First-principles data

Task: estimate the r2SCAN result for a neutral Ga vacancy in LaNiGa (P63/mmc) (24-atom cell).
Answer: DOS within ~0.4 eV of EF 0.896 states/eV per atom

Q: What does SevenNet-0 (machine-learned potential) give for the (11-20) facet of La2ZnPtO6 (R-3, No. 148) (11.4 Å thick film)?
A: The γ_surf is 0.8 J m-2.